Calculated properties

At the r²SCAN + spin-orbit coupling level, rhombohedral Ca₂Ni₁₆Ga (space group R3m) shows a magnetic anisotropy energy density of 0.45 MJ/m³, an E_MCA of 0.041 meV per magnetic atom, an anisotropy field of 2.7 T, a magnetic hardness parameter κ of 1.81 and an upper limit of the energy product of 34 kJ/m³.
At the DFT (r2SCAN) level, CsCrP2S7 (space group C2) (at 600 K) shows a median group velocity of heat-carrying phonons along the direction of lowest thermal conductivity of 0.90 km/s.
According to r²SCAN with HSE06 band edges, a Cl-on-O substitution in trigonal AlGeO₃ (space group P3̄1m) (remark: further charges may be stable) has a ZPL for capture of a valence-band hole (initial charge state -1) of 3.56 eV, a lattice reorganization energy λ (h⁺ capture, initial q = -1) of 1.11 eV, a ⟨ħω⟩ (h⁺ capture, initial q = -1) of 60 meV, a S (Huang–Rhys, lower bound) for h⁺ capture at q = -1 of 18.5, a classical energy barrier for hole capture by multiphonon emission at charge -1 of 1.35 eV and a PL band maximum ħω_max for radiative capture of a VBM hole in charge state -1 of 2.45 eV.
At the r²SCAN+U level, orthorhombic EuSbO₂Cl (space group Cmcm) shows a magnetic ordering (Curie) temperature of 1.6 K, a T_ord (mean field) of 2.0 K, a θCW of 2.0 K and a width of the magnon spectrum of 0.25 meV.
At the DFT (r2SCAN) level, the 197Au Mössbauer effect in rhombohedral V₆Au (space group R3̄) shows a quadrupole splitting ΔEQ of Au of 0.40 mm/s, a Vzz at the Au nucleus of 3.73 ×10²¹ V/m² and a (Vxx − Vyy)/Vzz at the Au site of 0.00.
At the hybrid DFT (HSE06) level, BaScCr2O8 (space group P-3m1) shows a calculated band-gap energy of 0.31 eV.
At the r²SCAN + spin-orbit coupling level, tetragonal CoNi₃Al₄ (space group P4/mmm) shows a local orbital moment on Co for spin quantisation along the c axis of 0.019 μB and a Co orbital moment for magnetization along the a axis of 0.025 μB.
At the DFT (r2SCAN) level, orthorhombic YAu₂Al₅ (space group Immm) shows a Vzz at the Au nucleus of -4.52 ×10²¹ V/m², a (Vxx − Vyy)/Vzz at the Au site of 0.50, a magnitude of the Au quadrupole coupling constant of 59.8 MHz and a highest-frequency Au NQR line of 31.2 MHz.
According to DFT (r2SCAN), monoclinic Ag₅AuSn (space group C2/c) has a Vzz at the Au nucleus of 13.1 ×10²¹ V/m², a (Vxx − Vyy)/Vzz at the Au site of 0.74, a magnitude of the Au quadrupole coupling constant of 173 MHz and a highest-frequency Au NQR line of 94.3 MHz.
At the DFT (r2SCAN) level, tetragonal Sc₃CoRh₂ (space group P4/mmm) shows a universal anisotropic index of 0.13.
At the hybrid DFT (HSE06) level, a Sn-on-Bi substitution in monoclinic bismuth selenide (space group C2/m) (Wyckoff site 4i, x = 0.02, y = 0, z = 0.29) (remark: further charges may be stable) shows an E(+/−) - E_VBM of 0.56 eV and an E_CBM - E(+/−) of 0.29 eV.
At the r²SCAN shifted to the HSE06 gap level, monoclinic Ca₂N₂S (space group C2/c) shows an α at 589 nm (direct transitions only) of 13 per μm.